crystal; symmetry; system; theory; remark; specific surface energy [J/m²]
ringwoodite (magnesium orthosilicate); -; (310) face; r2SCAN+rVV10; -; 2.04
KSnP (potassium tin phosphide); P63mc; (10-12) face; r2SCAN; may be polar; 0.54
ScCu4Au intermetallic; F-43m; (311) face; r2SCAN; -; 1.66
monocalcium aluminate (CaAl2O4); P21/m; (201) face; r2SCAN; -; 1.15
InGaO3 (indium gallium oxide); Pna21; (001) face; r2SCAN; may be polar; 1.53
O36PbSi17(100) slab; I-4; -; r2SCAN; perhaps lowered by a distortion; 1.86
Pd3Bi intermetallic; Pmma; (221) face; r2SCAN; -; 1.04
LiIn7Ge7O24(SO4); P1; (001) surface; r2SCAN; -; 0.94
Sc2ZrRe5 intermetallic; R-3m; (11-20) face; r2SCAN; -; 2.79
TiNbTc intermetallic; P3m1; (01-12) face; r2SCAN; -; 2.47
BiInF6 (bismuth indium fluoride); R-3; (11-20) face; r2SCAN+rVV10; -; 0.56
Cs6Pb5InBr18; P-1; (101) surface; r2SCAN+rVV10; -; 0.23
AgAu3Sc4O8 (silver gold scandium oxide); P63/mmc; (11-20) face; r2SCAN; -; 1.09
Zr2VAl3 intermetallic; P4/mmm; (103) face; r2SCAN; -; 1.63
Mn4ScN5 (manganese scandium nitride); Immm; (010) face; r2SCAN; -; 0.88
TaWSi4 (tantalum tungsten silicide); P6422; (11-20) face; r2SCAN; -; 2.19
Sr6Sn2O (strontium tin oxide); P21/c; (001) face; r2SCAN; may be polar; 0.63
CsRb2CaH5; Immm; (001) surface; r2SCAN+rVV10; -; 0.34
Dy4Be3Al3As9 (dysprosium beryllium aluminum arsenide); P-3m1; (20-21) face; r2SCAN; may be polar; 0.70
Bi6IrO36Sc5Te6(10-11) slab; P321; -; r2SCAN; may be polar; 1.03
Hf6Ge11; P1; (031) surface; r2SCAN; -; 1.40
As16Ga14MnSi(10-1) slab; Cm; -; r2SCAN; may be polar; 0.74
YRh3O6; C2/m; (131) surface; r2SCAN; -; 1.38
Li3NbSe4 (lithium niobium selenide); Pna21; (010) face; r2SCAN+rVV10; perhaps lowered by a distortion; 0.35